DFT results

When hexagonal LaGe2 (space group P6/mmm) is calculated with r²SCAN+rVV10, the crystal density is 6.60 g/cm^3, the signed distance to the hull of all other phases (positive above) is 58 meV atom⁻¹, the cohesive energy is 4.84 eV/atom and the electronic DOS g(EF) is 0.69 per eV per atom. As measured, LaGe2 (α-ThSi2 type, I41/amd) has a density of 7.059 g/cm³ (pycnometric). When rhombohedral CoPt2Cu (space group R-3m) is calculated with r²SCAN, the crystal density is 15.71 g/cm^3, the signed distance to the hull of all other phases (positive above) is 60 meV atom⁻¹, the cohesive energy is 5.11 eV/atom and the electronic DOS g(EF) is 0.75 per eV per atom. We ran r²SCAN on hexagonal Ti7Al3B20 (space group P6/mmm) and found that its crystal density is 4.11 g/cm^3, its signed distance to the hull of all other phases (positive above) is 38 meV atom⁻¹, its cohesive energy is 6.34 eV/atom and its electronic DOS g(EF) is 0.17 per eV per atom. When Gd16Si7O36(AsO4) (space group P1) is calculated with r²SCAN, the crystal density is 6.82 g/cm^3. We ran r²SCAN on trigonal ordered ZnTe0.25S0.75 (space group P3m1) and found that its crystal density is 4.64 g/cm^3 and its cohesive energy is 2.93 eV/atom. When tetragonal Sr2CaSiO5 (space group P4/ncc) is calculated with r²SCAN, the crystal density is 4.07 g/cm^3, the signed distance to the hull of all other phases (positive above) is 52 meV atom⁻¹ and the cohesive energy is 5.95 eV/atom. We ran r²SCAN+U on orthorhombic GdTiO3 (space group Pnma) and found that its crystal density is 7.09 g/cm^3 and its signed distance to the hull of all other phases (positive above) is -60 meV atom⁻¹. When monoclinic YTa3N6 (space group P2_1/m) is calculated with r²SCAN, the crystal density is 10.47 g/cm^3, the signed distance to the hull of all other phases (positive above) is 58 meV atom⁻¹ and the cohesive energy is 7.05 eV/atom. We ran r²SCAN on CuTi15C6N10 (space group Im-3m) (no spin) and found that its crystal density is 5.30 g/cm^3, its cohesive energy is 6.69 eV/atom and its electronic DOS g(EF) is 0.319 per eV per atom. When SnAs2O5 (space group C2/c) is calculated with r²SCAN, the crystal density is 5.25 g/cm^3, the signed distance to the hull of all other phases (positive above) is 59 meV atom⁻¹ and the cohesive energy is 4.33 eV/atom. We ran r²SCAN on RaSi5PN9 (space group Cc) and found that its crystal density is 4.58 g/cm^3, its signed distance to the hull of all other phases (positive above) is 22 meV atom⁻¹ and its cohesive energy is 5.68 eV/atom. We ran r²SCAN+U on monoclinic GdBi23Cu8O48 (space group C2) and found that its crystal density is 8.66 g/cm^3 and its signed distance to the hull of all other phases (positive above) is 76 meV atom⁻¹.